Simulation summary

Formula; Space group; System; Method; Remark; Result
rhombohedral LaAuZn2; R3m, rhombohedral; -; PBEsol; -; "lowest optical phonon at the zone centre (negative if imaginary) 52.84 cm⁻¹; resistivity from phonons at 300 K (in the basal plane) 52.01 μΩ cm; resistivity from phonons at 300 K (along c) 183.5 μΩ cm; electron-phonon coupling constant λ 1.229; electrons' mean free path at 300 K 2.423 nm"
IrTeBr; P3m1; on the lattice of IrTeCl; r2SCAN0; -; calculated smallest direct gap 3.159 eV
trigonal LiTlO2; P3m1, trigonal; -; RPA@r2SCAN; doubtful: it includes the strain energy of another functional's geometry; formation energy -1.28 eV/atom
rhombohedral AlSiTe; R-3m, rhombohedral; applied [1-100]–[0001] shear of +1.5%; r2SCAN+rVV10; -; "lowest optical phonon at the zone centre (negative if imaginary) 45.12 cm⁻¹; mean lattice thermal conductivity at 300 K 21.16 W/(m K); lattice thermal conductivity across the c axis at 300 K 30.61 W/(m K); lattice thermal conductivity along the c axis at 300 K 2.243 W/(m K); mean lattice thermal conductivity at 300 K with a single isotope of each element 23.63 W/(m K)"
MgHfF6; C2/m; -; r2SCAN; -; long-wavelength refractive index (mean over directions) 1.390
rhombohedral Ni3InSnSe2; R-3m, rhombohedral; -; SG4; -; density of states within about 0.2 eV of the Fermi level 0.521 states/eV per atom
trigonal Rb2LiIrBr6; P-3m1, trigonal; (11-20) biaxial strain, ε = +2.4%; r2SCAN; -; "lattice constant a 7.515 Å; lattice constant c 6.597 Å; density 4.444 g/cm³; mean distance to the nearest neighbour 2.749 Å; shortest distance from Br to its first shell of neighbours 2.513 Å; longest distance from Br to its first shell of neighbours 2.746 Å"
cubic YCu4In; F-43m, cubic; -; rMS-RPBEl; -; volume 15.5 Å³/atom